C49 ZrSi2 | vdW-DF2 | bulk modulus B_0: 102 GPa
C11b MoSi2 | revTPSS | bulk modulus B_0: 225 GPa [observed: bulk modulus 210 GPa]